W4Ge3Si5 [Cm], neutral H interstitial, 36-atom cell, from the pure elements by PBEsol => E_form 1.14 eV
InBAl2Sb4 [Pmm2], neutral vacant Sb site (next to 2 Al and 2 B), 32-atom host supercell, chemical potentials taken from the elemental phases by MACE-MPA-0 (machine-learned potential) => E_form 2.02 eV
MgZn2O3 [P31m], neutral vacant O site (next to 4 Zn), 36-atom host supercell, chemical potentials taken from the elemental phases by revPBE (remark: doubtful: it includes the strain energy of another functional's geometry) => E_form 3.04 eV
Ta2WMoSe8 [Pmm2], neutral Se vacancy (next to 2 Ta and 1 W), 24-atom cell, from the pure elements by vdW-DF-C09 (remark: doubtful: it includes the strain energy of another functional's geometry) => E_form 2.83 eV
Al4Te2SeS [P3m1], neutral Se on the S site, 32-atom host supercell, chemical potentials taken from the elemental phases by r²SCAN+D3(BJ) (remark: doubtful: it includes the strain energy of another functional's geometry) => E_form 0.29 eV
YSc2In2N5 [R3m], neutral Y on the In site (site 1 of 2), 30-atom host supercell, chemical potentials taken from the elemental phases by PBE => E_form -3.87 eV
PbFI, neutral vacant I site in a sheet, +1.5% in-plane biaxial strain, 24-atom supercell, referenced to the pure elements by SevenNet-0 (machine-learned potential) => E_form 1.63 eV
YSc3B8 [P6/mmm], neutral C interstitial, 24-atom cell, from the pure elements by rev-vdW-DF2 (remark: doubtful: it includes the strain energy of another functional's geometry) => E_form 2.20 eV
HfZrTi2N4 [I-4m2], neutral vacant Ti site (site 2 of 2), 32-atom host supercell, chemical potentials taken from the elemental phases by MACE-MPA-0 (machine-learned potential) => E_form 2.60 eV
Ge2Si [P3m1], neutral Si vacancy (site 4 of 4), 36-atom cell, Si-rich by r2SCAN (remark: doubtful: it includes the strain energy of another functional's geometry) => E_form 2.76 eV
In3P2Sb [P3m1], neutral P on the Sb site, 24-atom host supercell, chemical potentials taken from the elemental phases by MACE-MPA-0 (machine-learned potential) => E_form -0.36 eV
Mo2S3Se [Pmn2_1], neutral vacant S site (site 2 of 3), 24-atom host supercell, chemical potentials taken from the elemental phases by MACE-MPA-0+D3(BJ) (machine-learned potential) => E_form 3.17 eV
ReAg2Cl6 [R-3], neutral Re vacancy, 36-atom cell, from the pure elements by rev-vdW-DF2 => E_form 1.67 eV
SnSi2Ge3 [Cm], neutral Ge on the Si site (site 3 of 4), 36-atom host supercell, chemical potentials taken from the elemental phases by LDA (remark: doubtful: it includes the strain energy of another functional's geometry) => E_form -0.09 eV
Al3AsP2 [P3m1], neutral Al on the P site (site 1 of 2), 24-atom host supercell, chemical potentials taken from the elemental phases by r2SCAN (remark: doubtful) => E_form 4.39 eV
ZrSSe [P3m1], neutral F interstitial, 27-atom host supercell, chemical potentials taken from the elemental phases by SevenNet-l3i5+D3(BJ) (machine-learned potential) => E_form -2.07 eV
La2Cl3I3 [Amm2], neutral native La interstitial, 24-atom host supercell, chemical potentials taken from the elemental phases by LDA => E_form 0.58 eV
SnCdSeTe [R3m], neutral vacant Sn site, 28-atom host supercell, chemical potentials taken from the elemental phases by SCAN (remark: doubtful: it includes the strain energy of another functional's geometry) => E_form 0.44 eV
Mg2SSe [R-3m], neutral Mg interstitial, 28-atom cell, from the pure elements by PBE => E_form 4.04 eV
Y2ScAlN4 [R3m], neutral Sc vacancy (site 2 of 2), 48-atom cell, from the pure elements by PET-OMat-S (machine-learned potential) => E_form 8.52 eV
Ru2CoNiAl4 [R-3m], neutral vacant Ni site, 32-atom host supercell, chemical potentials taken from the elemental phases by PBEsol => E_form 2.21 eV
Cd6S3Se2Te [Cm], neutral Cd vacancy (site 5 of 6), 36-atom cell, from the pure elements by LDA (remark: doubtful) => E_form 3.05 eV
Al4TeSe2S [P3m1], neutral Se vacancy (site 1 of 2), 32-atom cell, from the pure elements by PET-MAD-S 1.6+D3(BJ) (machine-learned potential) => E_form 3.94 eV
InHF2 [P4/mmm], neutral vacant F site, 32-atom host supercell, chemical potentials taken from the elemental phases by PBE => E_form 3.56 eV